HSE06 gives Zn8B12O25 (space group Amm2, No. 38) a calculated band gap of 4.96 eV.
HSE06 gives orthorhombic beryllium silicon nitride (space group Pna2_1, No. 33) a calculated band gap of 6.51 eV.
HSE06 predicts that Tl8TiO6 (space group R-3, No. 148) has a calculated band gap of 1.32 eV.
HSE06 gives Al2Te2Se (space group Cmc2_1, No. 36) a calculated band gap of 2.47 eV.
r2SCAN predicts that Ti4Ge2N3 (space group R-3m, No. 166) has a calculated band gap of 0.00 eV.
HSE06 predicts that Bi4In2S9 (space group P-3c1, No. 165) has a calculated band gap of 1.26 eV.
HSE06 gives Zn3BeTe4 (space group R3m, No. 160) a calculated band gap of 2.66 eV.
r2SCAN predicts that NbGeAs (space group P4/nmm, No. 129) has a calculated band gap of 0.00 eV.